Simulation summary

Formula, Space group, System, Method, Seebeck coefficient at 300 K (doping 1e+18 per cm³) [μV/K], Seebeck coefficient at 300 K (doping 1e+19 per cm³) [μV/K], Seebeck coefficient at 300 K (doping 1e+20 per cm³) [μV/K]
Ca3O12Sn4Sr, Pm, conduction electrons, r2SCAN with spin–orbit coupling, -378, -190, -57